Relaxed structures from a DFT study of these cases:
- the reaction Ga(HCOO)* + F* + HCOOH(g) → Ga(HCOO)2* + HF(g) at a top Ga atom (originally bonded to 6 F) on GaF3(01-12) at its sixfold site
- the reaction Ga(HCOO)2* + F* → Ga vacancy + GaF(HCOO)2(g) at a top Ga atom (originally bonded to 6 F) on GaF3(01-12) at its sixfold site
- the reaction Ga* + 3 F* → Ga vacancy + GaF3(g) at a top Ga atom (originally bonded to 6 F) on GaF3(01-12) at its sixfold site
- the reaction Ga* + 3 F* + 2 HCOOH(g) → Ga vacancy + GaF(HCOO)2(g) + 2 HF(g) at a top Ga atom (originally bonded to 6 F) on GaF3(01-12) at its sixfold site
- the vacancy left by removing a top Ga atom (originally bonded to 6 F) and 3 F on GaF3(01-12) at its sixfold site
- the etch reaction GaF3(s) + 2 HCOOH(g) → GaF(HCOO)2(g) + 2 HF(g) of bulk GaF3 (R-3c)
- a top Ga atom (originally bonded to 6 F) carrying 1 HCOO (the surface has 1 F fewer) on GaF3(01-12) at its sixfold site
- a top Ga atom (originally bonded to 6 F) carrying 2 HCOO (the surface has 2 F fewer) on GaF3(01-12) at its sixfold site

They can include metastable forms and reference structures, such as a clean host or a free molecule. Learned potentials proposed many of the starting structures, and made any amorphous part.

A slab (C2F142Ga48H2O4), relaxed in r2SCAN+rVV10 with the first 56 atoms held:
198
Lattice="14.2072 0 0 0.9766 14.1736 0 0 0 30" pbc="T T F"
F 6.819 0.623 6
F 13.922 0.623 6
F 3.511 4.167 6.001
F 10.614 4.166 6
F 7.306 7.71 6
F 14.411 7.71 6
F 3.999 11.253 6
F 11.103 11.253 6
F 2.131 0.551 7.268
F 9.235 0.551 7.268
F 4.355 1.89 7.332
F 11.459 1.89 7.331
F 5.927 4.095 7.269
F 13.031 4.095 7.268
F 1.047 5.433 7.332
F 8.151 5.433 7.331
F 2.62 7.638 7.269
F 9.723 7.638 7.268
F 4.843 8.977 7.332
F 11.947 8.977 7.331
F 6.415 11.182 7.269
F 13.519 11.181 7.269
F 1.536 12.52 7.332
F 8.639 12.52 7.331
Ga 0.254 0.226 7.605
Ga 7.357 0.226 7.605
Ga 4.05 3.77 7.606
Ga 11.153 3.77 7.605
Ga 0.742 7.313 7.606
Ga 7.846 7.313 7.605
Ga 4.538 10.857 7.606
Ga 11.642 10.857 7.605
Ga 3.792 0.278 8.02
Ga 10.896 0.278 8.02
Ga 0.484 3.821 8.02
Ga 7.588 3.821 8.02
Ga 4.28 7.365 8.02
Ga 11.384 7.365 8.02
Ga 0.973 10.908 8.02
Ga 8.076 10.908 8.02
F 7.137 2.047 8.249
F 14.241 2.047 8.249
F 2.252 3.317 8.225
F 9.355 3.317 8.225
F 3.829 5.591 8.25
F 10.933 5.591 8.249
F 6.048 6.86 8.226
F 13.151 6.86 8.225
F 7.626 9.134 8.249
F 14.729 9.134 8.25
F 2.74 10.403 8.226
F 9.844 10.403 8.225
F 4.318 12.678 8.249
F 11.421 12.678 8.249
F 6.536 13.947 8.225
F 13.639 13.947 8.225
F 11.681 3.449 9.461
F 4.549 3.461 9.489
F 1.266 6.989 9.465
F 8.374 6.984 9.459
F 5.032 10.55 9.496
F 12.168 10.534 9.462
F 1.748 14.08 9.464
F 8.859 14.076 9.464
F 3.42 0.865 9.713
F 10.521 0.884 9.708
F 7.215 4.429 9.705
F 14.326 4.435 9.707
F 3.898 7.941 9.714
F 11.013 7.97 9.709
F 7.711 11.512 9.708
F 14.816 11.519 9.707
F 9.57 4.438 10.84
F 10.06 11.519 10.848
F 5.77 0.875 10.858
F 12.868 0.896 10.857
F 1.008 2.25 10.865
F 8.13 2.237 10.861
F 2.471 4.44 10.919
F 4.805 5.765 10.91
F 11.916 5.795 10.868
F 6.254 7.952 10.861
F 13.365 7.984 10.861
F 1.5 9.333 10.862
F 8.623 9.321 10.859
F 2.96 11.524 10.921
F 5.297 12.852 10.898
F 12.403 12.882 10.871
Ga 0.467 0.473 11.215
Ga 7.572 0.465 11.216
Ga 11.367 4.018 11.209
Ga 0.962 7.56 11.212
Ga 8.066 7.552 11.204
Ga 11.859 11.104 11.211
Ga 4.271 3.991 11.276
Ga 4.763 11.085 11.295
Ga 4.025 0.45 11.48
Ga 11.128 0.481 11.477
Ga 0.712 4.024 11.471
Ga 7.83 4.011 11.465
Ga 4.512 7.54 11.477
Ga 11.623 7.567 11.476
Ga 1.206 11.111 11.472
Ga 8.32 11.098 11.474
F 2.207 0.05 11.826
F 9.323 0.058 11.83
F 3.723 2.276 11.845
F 10.834 2.312 11.837
F 6.036 3.56 11.811
F 13.11 3.606 11.822
F 7.54 5.841 11.832
F 0.413 5.856 11.833
F 9.815 7.143 11.829
F 4.204 9.355 11.835
F 11.328 9.393 11.841
F 6.531 10.639 11.81
F 13.602 10.685 11.817
F 0.897 12.94 11.835
F 8.028 12.927 11.839
F 2.698 7.143 11.851
F 0.088 1.114 12.981
F 7.212 1.112 12.985
F 11.004 4.664 12.98
F 0.611 8.205 12.989
F 7.686 8.199 12.968
F 11.497 11.744 12.981
F 3.979 4.577 13.085
F 4.482 11.654 13.089
F 4.571 0.077 13.217
F 11.656 0.15 13.24
F 1.212 3.673 13.224
F 8.411 3.672 13.208
F 5.007 7.152 13.246
F 12.183 7.227 13.229
F 1.705 10.751 13.223
F 8.89 10.757 13.219
F 6.316 4.584 14.348
F 5.368 9.464 14.264
F 2.468 1.035 14.43
F 4.917 2.322 14.362
F 1.551 6.002 14.441
F 8.693 6.016 14.418
F 10.111 8.161 14.398
F 6.821 11.678 14.407
F 9.575 1.059 14.479
F 11.949 2.459 14.479
F 13.366 4.589 14.486
F 12.474 9.539 14.486
F 13.862 11.683 14.454
F 2.016 13.081 14.476
F 9.173 13.096 14.46
Ga 8.325 7.813 14.632
Ga 0.674 0.71 14.666
Ga 7.773 0.716 14.68
Ga 11.56 4.254 14.671
Ga 1.144 7.782 14.679
F 2.981 8.106 14.67
Ga 12.066 11.34 14.67
Ga 4.552 4.066 14.789
Ga 5.048 11.258 14.863
Ga 8.075 4.252 15.04
Ga 4.839 7.852 15.037
Ga 4.279 0.631 15.064
Ga 11.38 0.69 15.098
Ga 0.967 4.223 15.072
Ga 11.883 7.779 15.083
Ga 1.455 11.315 15.071
Ga 8.577 11.343 15.071
F 2.783 3.755 15.275
F 3.256 10.806 15.275
F 6.154 0.223 15.389
F 13.234 0.258 15.369
F 0.492 2.381 15.437
F 7.603 2.411 15.421
F 9.917 3.81 15.375
F 11.397 5.932 15.421
F 13.719 7.312 15.389
F 6.688 7.371 15.371
F 0.959 9.451 15.427
F 8.137 9.469 15.423
F 10.432 10.876 15.359
F 4.754 13.022 15.408
F 11.901 13.014 15.435
O 4.441 6.051 15.655
F 3.937 1.297 16.641
F 7.734 4.917 16.626
F 11.041 1.252 16.712
O 4.977 4.246 16.717
F 0.703 4.837 16.685
C 4.858 5.476 16.744
F 11.49 8.321 16.691
O 5.475 10.715 16.662
F 1.122 11.83 16.705
F 8.291 11.879 16.704
O 4.754 8.57 16.804
C 5.173 9.673 17.278
H 5.076 6.071 17.63
H 5.277 9.704 18.368

A slab (C2F142Ga48H2O4), relaxed in r2SCAN+rVV10 with the first 56 atoms held:
198
Lattice="14.2072 0 0 0.9766 14.1736 0 0 0 30" pbc="T T F"
F 6.819 0.623 6
F 13.922 0.623 6
F 3.511 4.167 6.001
F 10.614 4.166 6
F 7.306 7.71 6
F 14.411 7.71 6
F 3.999 11.253 6
F 11.103 11.253 6
F 2.131 0.551 7.268
F 9.235 0.551 7.268
F 4.355 1.89 7.332
F 11.459 1.89 7.331
F 5.927 4.095 7.269
F 13.031 4.095 7.268
F 1.047 5.433 7.332
F 8.151 5.433 7.331
F 2.62 7.638 7.269
F 9.723 7.638 7.268
F 4.843 8.977 7.332
F 11.947 8.977 7.331
F 6.415 11.182 7.269
F 13.519 11.181 7.269
F 1.536 12.52 7.332
F 8.639 12.52 7.331
Ga 0.254 0.226 7.605
Ga 7.357 0.226 7.605
Ga 4.05 3.77 7.606
Ga 11.153 3.77 7.605
Ga 0.742 7.313 7.606
Ga 7.846 7.313 7.605
Ga 4.538 10.857 7.606
Ga 11.642 10.857 7.605
Ga 3.792 0.278 8.02
Ga 10.896 0.278 8.02
Ga 0.484 3.821 8.02
Ga 7.588 3.821 8.02
Ga 4.28 7.365 8.02
Ga 11.384 7.365 8.02
Ga 0.973 10.908 8.02
Ga 8.076 10.908 8.02
F 7.137 2.047 8.249
F 14.241 2.047 8.249
F 2.252 3.317 8.225
F 9.355 3.317 8.225
F 3.829 5.591 8.25
F 10.933 5.591 8.249
F 6.048 6.86 8.226
F 13.151 6.86 8.225
F 7.626 9.134 8.249
F 14.729 9.134 8.25
F 2.74 10.403 8.226
F 9.844 10.403 8.225
F 4.318 12.678 8.249
F 11.421 12.678 8.249
F 6.536 13.947 8.225
F 13.639 13.947 8.225
F 11.676 3.45 9.463
F 4.558 3.453 9.479
F 1.237 7.022 9.502
F 8.375 6.995 9.466
F 5.066 10.519 9.458
F 12.16 10.539 9.468
F 1.75 14.071 9.459
F 8.855 14.073 9.464
F 3.418 0.871 9.711
F 10.516 0.881 9.708
F 7.221 4.431 9.705
F 14.324 4.426 9.706
F 3.919 7.966 9.71
F 11.028 7.969 9.715
F 7.696 11.51 9.709
F 14.798 11.501 9.709
F 9.571 4.441 10.845
F 2.951 11.502 10.839
F 5.766 0.87 10.864
F 12.866 0.893 10.853
F 1.013 2.237 10.852
F 8.13 2.238 10.859
F 2.476 4.42 10.899
F 4.835 5.763 10.896
F 11.915 5.798 10.878
F 6.267 7.968 10.853
F 13.373 7.993 10.931
F 1.504 9.322 10.927
F 8.603 9.334 10.878
F 10.047 11.523 10.854
F 5.292 12.854 10.858
F 12.396 12.882 10.877
Ga 0.465 0.469 11.207
Ga 7.575 0.47 11.214
Ga 11.371 4.02 11.214
Ga 8.067 7.554 11.22
Ga 4.748 11.08 11.203
Ga 11.852 11.105 11.219
Ga 4.275 3.993 11.257
Ga 0.967 7.546 11.306
Ga 4.022 0.449 11.476
Ga 11.126 0.484 11.478
Ga 0.715 4.01 11.468
Ga 7.833 4.014 11.466
Ga 4.526 7.539 11.468
Ga 11.625 7.571 11.492
Ga 1.2 11.105 11.47
Ga 8.307 11.108 11.475
F 2.209 0.04 11.819
F 9.319 0.058 11.832
F 3.733 2.27 11.845
F 10.828 2.311 11.835
F 6.038 3.553 11.799
F 13.108 3.587 11.815
F 0.409 5.822 11.843
F 7.537 5.843 11.836
F 2.741 7.088 11.808
F 9.81 7.153 11.836
F 4.245 9.371 11.85
F 11.31 9.401 11.842
F 6.498 10.685 11.829
F 13.596 10.696 11.836
F 0.903 12.938 11.819
F 8.017 12.935 11.84
F 0.092 1.105 12.975
F 7.205 1.112 12.984
F 11.006 4.661 12.986
F 7.683 8.211 12.992
F 4.368 11.718 12.977
F 11.467 11.753 12.984
F 3.978 4.583 13.054
F 0.688 8.097 13.1
F 4.546 0.024 13.223
F 11.654 0.153 13.24
F 1.214 3.633 13.212
F 8.417 3.668 13.207
F 5.123 7.21 13.224
F 1.766 10.828 13.213
F 8.841 10.775 13.237
F 12.139 7.233 13.252
F 4.925 2.292 14.316
F 6.316 4.537 14.324
F 3.042 8.189 14.268
F 2.482 1.01 14.439
F 1.602 5.948 14.431
F 8.604 6.031 14.435
F 6.746 11.681 14.427
F 13.841 11.735 14.429
F 9.573 1.054 14.472
F 11.941 2.464 14.484
F 13.374 4.583 14.479
F 10.069 8.128 14.49
F 12.434 9.564 14.482
F 2.041 13.097 14.473
F 9.148 13.092 14.467
F 5.368 9.557 14.586
Ga 0.671 0.722 14.666
Ga 7.773 0.72 14.677
Ga 4.542 4.035 14.746
Ga 11.57 4.266 14.68
Ga 8.265 7.824 14.68
Ga 4.946 11.367 14.663
Ga 12.05 11.355 14.671
Ga 1.278 7.744 14.885
Ga 8.067 4.244 15.042
Ga 4.726 7.81 15.01
Ga 4.288 0.642 15.065
Ga 11.381 0.696 15.099
Ga 0.985 4.231 15.058
Ga 11.906 7.783 15.106
Ga 1.428 11.35 15.054
Ga 8.559 11.345 15.082
F 2.792 3.682 15.248
F 0.937 9.553 15.3
F 6.15 0.219 15.38
F 13.233 0.253 15.362
F 0.496 2.375 15.434
F 7.604 2.402 15.432
F 9.911 3.827 15.369
F 11.404 5.932 15.446
F 13.728 7.327 15.371
F 6.591 7.455 15.442
F 8.111 9.496 15.441
F 3.311 10.886 15.365
F 10.405 10.909 15.38
F 11.884 13.024 15.444
F 4.794 13 15.488
O 4.441 5.951 15.573
F 3.957 1.288 16.648
F 7.707 4.904 16.627
F 11.033 1.256 16.711
O 4.99 4.184 16.69
F 0.712 4.774 16.694
C 4.868 5.411 16.683
O 2.011 7.639 16.682
F 11.527 8.348 16.711
F 1.139 11.882 16.692
F 8.16 11.893 16.687
O 4.158 8.367 16.752
C 3.006 8.14 17.245
H 5.095 6.035 17.547
H 2.9 8.397 18.305

A slab (C2F142Ga48H2O4), relaxed in r2SCAN+rVV10 with the first 56 atoms held:
198
Lattice="14.2072 0 0 0.9766 14.1736 0 0 0 30" pbc="T T F"
F 6.819 0.623 6
F 13.922 0.623 6
F 3.511 4.167 6.001
F 10.614 4.166 6
F 7.306 7.71 6
F 14.411 7.71 6
F 3.999 11.253 6
F 11.103 11.253 6
F 2.131 0.551 7.268
F 9.235 0.551 7.268
F 4.355 1.89 7.332
F 11.459 1.89 7.331
F 5.927 4.095 7.269
F 13.031 4.095 7.268
F 1.047 5.433 7.332
F 8.151 5.433 7.331
F 2.62 7.638 7.269
F 9.723 7.638 7.268
F 4.843 8.977 7.332
F 11.947 8.977 7.331
F 6.415 11.182 7.269
F 13.519 11.181 7.269
F 1.536 12.52 7.332
F 8.639 12.52 7.331
Ga 0.254 0.226 7.605
Ga 7.357 0.226 7.605
Ga 4.05 3.77 7.606
Ga 11.153 3.77 7.605
Ga 0.742 7.313 7.606
Ga 7.846 7.313 7.605
Ga 4.538 10.857 7.606
Ga 11.642 10.857 7.605
Ga 3.792 0.278 8.02
Ga 10.896 0.278 8.02
Ga 0.484 3.821 8.02
Ga 7.588 3.821 8.02
Ga 4.28 7.365 8.02
Ga 11.384 7.365 8.02
Ga 0.973 10.908 8.02
Ga 8.076 10.908 8.02
F 7.137 2.047 8.249
F 14.241 2.047 8.249
F 2.252 3.317 8.225
F 9.355 3.317 8.225
F 3.829 5.591 8.25
F 10.933 5.591 8.249
F 6.048 6.86 8.226
F 13.151 6.86 8.225
F 7.626 9.134 8.249
F 14.729 9.134 8.25
F 2.74 10.403 8.226
F 9.844 10.403 8.225
F 4.318 12.678 8.249
F 11.421 12.678 8.249
F 6.536 13.947 8.225
F 13.639 13.947 8.225
F 4.57 3.44 9.465
F 11.665 3.446 9.466
F 1.24 7.007 9.491
F 8.382 6.983 9.458
F 12.165 10.533 9.465
F 5.041 10.564 9.495
F 1.751 14.07 9.462
F 8.856 14.086 9.468
F 3.419 0.875 9.713
F 10.518 0.879 9.71
F 7.205 4.421 9.71
F 14.301 4.422 9.7
F 3.902 7.978 9.695
F 11.032 7.96 9.718
F 7.721 11.518 9.708
F 14.82 11.503 9.713
F 1.001 2.231 10.846
F 4.821 5.769 10.836
F 6.274 7.968 10.837
F 5.767 0.896 10.861
F 12.864 0.886 10.856
F 8.107 2.254 10.889
F 2.456 4.422 10.855
F 9.553 4.428 10.867
F 11.909 5.781 10.885
F 13.376 7.978 10.924
F 1.505 9.315 10.903
F 8.634 9.328 10.859
F 2.965 11.522 10.919
F 10.065 11.525 10.857
F 5.302 12.875 10.913
F 12.4 12.875 10.877
Ga 0.462 0.457 11.212
Ga 7.566 0.469 11.221
Ga 4.256 4.012 11.215
Ga 11.359 4.008 11.217
Ga 8.078 7.562 11.202
Ga 11.862 11.094 11.219
Ga 0.973 7.541 11.285
Ga 4.767 11.096 11.293
Ga 4.526 7.546 11.434
Ga 4.022 0.475 11.483
Ga 11.125 0.472 11.48
Ga 0.705 3.999 11.452
Ga 7.807 4.027 11.48
Ga 11.63 7.559 11.494
Ga 1.211 11.094 11.479
Ga 8.326 11.104 11.477
F 2.211 0.064 11.836
F 9.316 0.062 11.833
F 3.725 2.313 11.839
F 10.825 2.301 11.841
F 13.104 3.579 11.817
F 0.409 5.812 11.826
F 7.534 5.857 11.835
F 2.739 7.081 11.793
F 9.818 7.138 11.835
F 4.224 9.355 11.825
F 11.321 9.386 11.848
F 6.537 10.649 11.804
F 13.603 10.68 11.824
F 0.901 12.929 11.83
F 8.024 12.933 11.842
F 5.999 3.617 11.851
F 0.082 1.095 12.978
F 7.206 1.116 12.991
F 10.966 4.637 12.99
F 3.884 4.676 13.003
F 7.72 8.197 12.976
F 11.505 11.734 12.99
F 0.698 8.104 13.081
F 4.498 11.69 13.077
F 11.65 0.143 13.244
F 4.579 0.191 13.236
F 1.255 3.581 13.191
F 5.11 7.104 13.167
F 12.162 7.196 13.249
F 1.714 10.756 13.224
F 8.892 10.757 13.225
F 8.29 3.714 13.264
F 5.447 9.507 14.195
F 1.54 5.882 14.282
F 3.074 8.217 14.267
F 13.345 4.553 14.385
F 6.843 11.719 14.401
F 2.463 1.052 14.46
F 9.571 1.065 14.482
F 11.934 2.443 14.51
F 4.854 2.493 14.483
F 6.2 4.697 14.547
F 8.646 5.994 14.506
F 10.109 8.098 14.496
F 12.473 9.514 14.475
F 13.869 11.654 14.489
F 2.026 13.064 14.466
F 9.173 13.099 14.473
Ga 0.666 0.674 14.66
Ga 7.773 0.714 14.681
Ga 11.542 4.236 14.676
Ga 4.432 4.278 14.694
Ga 8.306 7.804 14.658
Ga 12.073 11.309 14.676
Ga 1.323 7.692 14.822
Ga 5.073 11.287 14.847
Ga 4.823 7.893 14.891
Ga 0.916 4.19 14.989
Ga 4.271 0.695 15.09
Ga 11.371 0.663 15.109
Ga 8.046 4.243 15.119
Ga 11.956 7.744 15.104
Ga 1.474 11.272 15.079
Ga 8.582 11.335 15.077
F 6.616 7.346 15.317
F 3.295 10.815 15.254
F 13.228 0.238 15.373
F 6.137 0.267 15.383
F 0.487 2.359 15.407
F 7.582 2.403 15.431
F 2.807 3.801 15.393
F 9.896 3.803 15.389
F 13.787 7.274 15.364
F 1.044 9.427 15.435
F 8.109 9.462 15.433
F 10.429 10.854 15.361
F 11.892 12.99 15.431
F 4.781 13.056 15.394
F 11.441 5.894 15.459
O 4.108 6.076 15.592
C 3.169 6.206 16.526
O 2.268 7.033 16.485
F 0.642 4.749 16.623
O 5.492 10.683 16.629
F 11.023 1.214 16.724
F 3.949 1.314 16.69
F 7.682 4.803 16.73
F 11.595 8.3 16.715
O 4.692 8.56 16.67
F 1.174 11.84 16.702
F 8.294 11.878 16.707
C 5.146 9.626 17.195
H 3.246 5.525 17.377
H 5.239 9.603 18.285
